First-principles data

[DFT (LDA)] Fe5Al2 (space group R-3m), (10-11) face, 10.2 Å slab (remark: doubtful: it includes the strain energy of another functional's geometry): surface energy γ = 3.17 J/m^2
[DFT-PBEsol] LaYRhCu (space group F-43m), (110) face, 9.9 Å slab: surface energy γ = 0.92 J/m^2
[PET-MAD-S 1.6 (machine-learned potential)] Au2Sn3 (space group R-3c), (10-11) face, 5.9 Å slab: surface energy γ = 0.48 J/m^2
[PET-OMat-S (machine-learned potential)] Ba2SbSnP (space group P21/m), (010) face, 6.9 Å slab: surface energy γ = 0.37 J/m^2
[DFT-PBEsol] IrIn2 (space group I4/mcm), (101) face, 6.4 Å slab: surface energy γ = 0.99 J/m^2
[DFT-PBEsol] NbVN2 (space group Imm2), (100) face, 4.3 Å slab: surface energy γ = 3.24 J/m^2
[DFT-PBEsol] Ru4Ni (space group Immm), (010) surface, 5.5 Å film: surface energy γ = 3.35 J/m^2
[DFT-r2SCAN] CaPdZn2Ge (space group Imm2), (100) face, 4.1 Å slab: surface energy γ = 1.02 J/m^2
[SevenNet-l3i5 (machine-learned potential)] Mg2Pd2In3 (space group C2/m), (110) face, 7.8 Å slab (remark: doubtful: the cells may differ in a second way, such as a distortion that only some of them made, so their differences needn't come from the stated change): surface energy γ = 0.46 J/m^2
[r2SCAN+SOC] Au3Cu2 (space group C2/m), (001) face, 4.5 Å slab (remark: doubtful: it includes the strain energy of another functional's geometry): surface energy γ = 1.30 J/m^2 [experiment: Cu0.4Au0.6 (alloy): mean surface energy 0.91 J/m² (1123 K)]
[HISS] Ni3Sn2 (space group R-3m), (10-11) face, 8.8 Å slab (remark: doubtful: it includes the strain energy of another functional's geometry): surface energy γ = 1.39 J/m^2
[DFT-r2SCAN] Na2CuF4 (space group P21/c), (010) surface, 13.8 Å film: surface energy γ = 0.57 J/m^2